DFT results

We ran r2SCAN+rVV10 on the reaction Ru(EtCp)2 → Ru(EtCp)* + EtCp* (Ru(EtCp)2 = bis(ethylcyclopentadienyl)ruthenium) at a full inhibitor layer of butanethiol (bound by BuSH → C4H9S* + ½ H2; 5.9 per nm²) on clean Mo(110) (1.54 nm² periodic slab model) (remark: not checked against measurements; from a constrained structure, not a true saddle; the inhibitors move aside, over an unknown barrier) and found that its transition-state energy relative to the separated reactants is 7.73 eV, its energy barrier with respect to the adsorbed state is 8.25 eV and its shift of the transition-state energy by the inhibitor, inhibited less uninhibited surface, each at its best site is 10.21 eV.

When the reaction Si3H8(g) + H* → Si2H5* + SiH4(g) (exchange with a surface group; the molecule's Si atom gives one of its own H atoms to the leaving group, and takes the surface's) at a surface Ge atom on H-passivated Ge(110) (1.36 nm² simulation cell) is calculated with r2SCAN+rVV10, the d_Si-Ge (new bond, final state) is 2.39 Å and the d_Si-H (new bond, final state) is 1.49 Å.

When aqueous [MoO2(C2O4)(H2O)2] (distorted octahedral, singlet, ligand bound by 2 carboxyl O; ligand, in any protonation state: oxalate) is calculated with ωB97M-V/SMD//B3LYP-D4 with no outer waters, the smallest Wiberg bond index for carboxy O atoms bound to Mo is 0.37, the largest Wiberg index of the Mo–O bonds to carboxyl donor atoms is 0.57, the Wiberg bond order, Mo–oxo (minimum) is 1.81, the highest Wiberg bond index between molybdenum and an oxo oxygen is 1.85, the smallest Wiberg bond order among the Mo–OH2 bonds is 0.21 and the highest WBI among the Mo–H2O bonds is 0.35.

When the aqueous cleavage of the Si-O bond of Si(OH)3-OSi(OH)3 (a cluster model of SiO2) by HF with acetic acid (3 further explicit waters, etchant at 1 mol/L, its parts already together, associative path) is calculated with LC-ωPBE-D3(BJ)/SMD//B3LYP-D4 (remark: this method missed its lab check), the ΔG(separated reactants → product complex) at 25 °C is 9.9 kJ mol⁻¹.

When heavily doped Ge (Fd-3m) with Tl substituting for 0.781% of the host atoms (3.4×10²⁰ cm⁻³) (periodic array of neutral dopants, at the undoped r2SCAN lattice, conduction band edge taken at L) is calculated with r²SCAN (remark: the same calculation in HSE06 missed its lab check), the change in m_opt with SOC relative to without SOC (undoped host, RBA, matched hole density) is 18 %.

When N trapped at a vacancy of Si in IrSi (Pnma) (N next to 4 Ir, host Ir displaced off the lattice sites, including the vacancy's formation, N taken from N2 gas, removed Si referred to the pure element) is calculated with r²SCAN (remark: not checked against measurements), the heat of solution without zero-point correction is 4.26 eV and the dissolution energy including zero-point vibrational energy is 4.29 eV.

We ran GGA-PBEsol on polar orthorhombic (Pca21) ZrO2 with Gd on 6.25% of the cation sites and Ta on 6.25% of the cation sites (0 GPa, Zr28Gd2Ta2O64 quasirandom supercell, single configuration, single domain, 1-axis on the long axis, 3-axis on the polarization vector as defined from cubic fluorite) (remark: not checked against measurements) and found that its elastic constant C11 is 352 GPa, its elastic constant C22 is 368 GPa, its elastic constant C33 is 353 GPa, its elastic constant C23 is 124 GPa, its elastic constant C13 is 110 GPa and its elastic constant C12 is 142 GPa.

We ran transition-state theory on rev-vdW-DF2//r2SCAN+rVV10 on the reaction RuO4 → RuO3* + O* at a full inhibitor layer of HCOOH (bound by HCOOH → CHO2* + ½ H2; 6.7 per nm²), less one molecule per cell, on clean Cu(111) (1.48 nm² surface unit cell, gas-phase pressure of 10 Pa) (remark: not checked against measurements; from a constrained structure, not a true saddle; its electronic state is in doubt; the inhibitors move aside, over an unknown barrier; with estimated vibrations) and found that its kB T² d ln k/dT for the reaction from the adsorbed state at 250 °C is 0.99 eV, its log10 of the first-order rate constant for reaction of the adsorbed species, in s⁻¹, at 250 °C is 3.6, its log10 kr (reverse reaction, kr in s⁻¹) at 250 °C is 3.3 and its log10 of the site-normalised forward rate (s⁻¹) at 250 °C, reverse step neglected is 3.5.